Computed values

Within HSE, Ti₂AlRuN₄ (space group P6̄m2, hexagonal) is found to have a formation enthalpy of -0.68 eV per atom.
Within r2SCAN+SOC, Mg₄PdZn₂ (space group R3̄m, rhombohedral) is found to have a DOS within ~0.2 eV of EF of 0.291 states/eV per atom.
Within HSE, Ba₇Y₃C₂ (space group Cmmm, orthorhombic) is found to have a computed band-gap energy of 0.00 eV.
Mn₆C₂O (space group Cmmm, orthorhombic) was studied in HSE12, where its magnetic moment per atom equals 2.35 Bohr magnetons per atom.